Simulation summary

freestanding ZrO₂ membrane with (001) faces and 6 cation layers, derived from the monoclinic P21/c polymorph, double-sided H₂O adsorption, 2 per side per 27 Å² cell by PBEsol on r²SCAN+rVV10 geometries (remark: not checked against measurements) → formation energy relative to monoclinic P21/c bulk and gas-phase H₂O at 0 K -38.2 meV per cation